compound  symmetry  system  functional  remark  formation energy [eV]
F6 Li1 V1  C2/m  neutral missing F atom (Va(F)) (site 1 of 2), 32-atom cell, chemical potentials of the pure elements  r2SCAN+D3(BJ)-ATM  -  3.03
Cs2Sr2PAs  P4mm  neutral Sr vacancy, 24-atom cell, from the pure elements  r2SCAN  -  4.18
Fe1 Ni1 Sb6  C2/m  neutral Sb self-interstitial (Sbᵢ), 32-atom cell, chemical potentials of the pure elements  SG4  doubtful: it includes the strain energy of another functional's geometry  0.80
Ca2TiPd3Sb4  P-4m2  neutral Ca-on-Sb antisite (site 3 of 3), 30-atom cell, from the pure elements  PET-OMat-S (machine-learned potential)  -  3.12
Al4 Ca2 Pd1 Zn3  P-4m2  neutral missing Al atom (V(Al)) (site 1 of 3), 30-atom cell, chemical potentials of the pure elements  PBEsol  -  1.75
vacancy-ordered double perovskite rubidium hexaiodotellurate  P4/mnc  neutral missing Rb atom (V(Rb)), 36-atom cell, chemical potentials of the pure elements  r2SCAN+D4  doubtful: it includes the strain energy of another functional's geometry  4.54
Co1 Ru3 Si4 Y2  P-4m2  neutral missing Ru atom (V(Ru)) (site 2 of 3), 30-atom cell, chemical potentials of the pure elements  PBEsol  -  2.40
Ga3 Pd1 Sr3  P-1  neutral missing Ga atom (V(Ga)) (next to 2 Ga), 28-atom cell, chemical potentials of the pure elements  PET-OMAD-S (machine-learned potential)  -  1.18
Mo1 S2 Te2 Zr1  P3m1  neutral missing S atom (V(S)) (next to 3 Zr), 24-atom cell, chemical potentials of the pure elements  LDA  doubtful: it includes the strain energy of another functional's geometry  3.75
TaPt6Al  P4/mmm  neutral Al-on-Pt antisite (next to 8 Pt and 4 Ta), 32-atom cell, from the pure elements  HSE06  doubtful: it includes the strain energy of another functional's geometry  0.66
S5 Se1 Zn6  C222  neutral O interstitial (Oᵢ), 24-atom cell, chemical potentials of the pure elements  MS-B86bl  doubtful: it includes the strain energy of another functional's geometry  0.45
Mg2Zn6S7Se  Cm  neutral S vacancy (site 4 of 7), 32-atom cell, from the pure elements  r2SCAN+rVV10  doubtful: it includes the strain energy of another functional's geometry  4.42
Ge6 S1 Se1 Te4  Pm  neutral missing Ge atom (V(Ge)) (next to 2 S, 2 Se and 2 Te), 24-atom cell, chemical potentials of the pure elements  r2SCAN  -  0.00
O6 Sc1 Y3  Cmc2₁  neutral antisite Y on the Sc sublattice (Y(Sc)), 40-atom cell, chemical potentials of the pure elements  MACE-MPA-0 (machine-learned potential)  -  0.45
Ag1 O4 Pt1 Sc1  Imma  neutral missing O atom (V(O)) (next to 1 Ag, 2 Pt and 1 Sc), 28-atom cell, chemical potentials of the pure elements  r2SCAN+D3(BJ)  -  2.47
Al1 Ca1 Ga3  I4mm  neutral missing Ca atom (V(Ca)), 25-atom cell, chemical potentials of the pure elements  HSE06  doubtful: it includes the strain energy of another functional's geometry  2.44